DFT results

At the DFT (r2SCAN) level, Fe2Pt9Zn [P4/mmm] shows a d ln M/d ln V of 0.32 and a bulk modulus B of 245 GPa.
According to DFT (r2SCAN), Pd5Pt [Cmmm] has a d ln M/d ln V of 2.22 and a bulk modulus B of 195 GPa.